First-principles data

Q: What does DFT-r2SCAN give for the point defect Ag_Hf in ordered Hf0.5Zr0.5O2 (P-1) (ordered alloy)?
A: The Bader charge of the Ag atom (defect charge +1) is 1.23 e, the Bader charge of the Ag atom (defect charge -1) is 1.24 e, the Bader charge of the Ag atom (defect charge -2) is 1.04 e and the Bader charge of the Ag atom (defect charge -3) is 0.70 e.

Task: estimate the DFT-r2SCAN result for interstitial Ag in alpha-AlF3 (R-3c).
Answer: Bader charge of the Ag atom (defect charge +2) 1.33 e and Bader charge of the Ag atom (defect charge +1) 0.79 e